Calculations on H$_{2}$CoO$_{2}$ (space group P$\bar{3}$m1) with r²SCAN+rVV10 yield a DOS within ~0.2 eV of E$_{F}$ of 1.021 states/eV per atom, a DOS spin polarization near E$_{F}$ of -100 % and a maximum local spin moment of 2.706 μ_B.
Calculations on the (10-11) surface of Mg3Ni2In2 (space group R-3m) (11.5 Å film) with PBEsol yield a DOS within ~0.2 eV of E$_{F}$ of 0.477 states/eV per atom.
Calculations on ZnNi$_{2}$Sc$_{2}$ (space group Immm) with PBEsol yield a DOS within ~0.2 eV of E$_{F}$ of 0.638 states/eV per atom, a Voigt–Reuss–Hill shear modulus of 45.09 GPa, an isotropic Young's modulus in the Voigt–Reuss–Hill (VRH) scheme of 120.0 GPa, a Poisson's ratio (Hill) of 0.330, a polycrystalline P-wave velocity of 5.487 km/s and a transverse wave speed c$_{T}$ in a polycrystalline solid of 2.762 km/s.
With HSE06, we obtain for the (11$\bar{2}$0) surface of Ga$_{2}$PdPtZr$_{2}$ (space group P$\bar{6}$m2) (6.7 Å thick film) a DOS within ~0.2 eV of E$_{F}$ of 0.617 states/eV per atom.
With PBEsol, we obtain for the (10$\bar{1}$0) surface of AlPd$_{6}$La$_{2}$ (space group P$\bar{3}$m1) (5.0 Å thick film) a DOS within ~0.2 eV of E$_{F}$ of 0.487 states/eV per atom.
Calculations on the (001) surface of TaNb2Si6 (space group C222) (6.6 Å film) with MS-B86bl yield a DOS within ~0.2 eV of E$_{F}$ of 0.813 states/eV per atom.
With HSE06, we obtain for the (11$\bar{2}$0) surface of Sn$_{2}$Rh$_{4}$YCa (space group P$\bar{6}$m2) (6.7 Å thick film) a DOS within ~0.2 eV of E$_{F}$ of 0.407 states/eV per atom.
With rev-vdW-DF2, we obtain for Bi$_{3}$Ba (space group Pm$\bar{3}$m) a DOS within ~0.2 eV of E$_{F}$ of 0.599 states/eV per atom.
With r²SCAN, we obtain for the (100) surface of SnTe$_{3}$ (space group P4/nmm) (11.0 Å thick film) (remark: doubtful) a DOS within ~0.2 eV of E$_{F}$ of 0.319 states/eV per atom.
Calculations on LaCu2P2 (space group I4/mmm) with EV93 yield a DOS within ~0.2 eV of E$_{F}$ of 0.336 states/eV per atom.
Calculations on the (11$\bar{2}$0) surface of ordered Y$_{2}$AgIn$_{0.5}$Ga$_{0.5}$ (space group R$\bar{3}$m) (12.8 Å thick film) with LDA yield a DOS within ~0.2 eV of E$_{F}$ of 0.854 states/eV per atom.
Calculations on the (001) surface of Sn$_{6}$InRh$_{4}$ (space group I$\bar{4}$2m) (9.7 Å thick film) with vdW-DF2 (remark: doubtful) yield a DOS within ~0.2 eV of E$_{F}$ of 0.469 states/eV per atom.